{"formula": "gaseous SiF2Br", "case": "name: bromodifluorosilyl radical", "xc": "ωB97X-D3(BJ)", "zero-point energy [eV]": 0.187}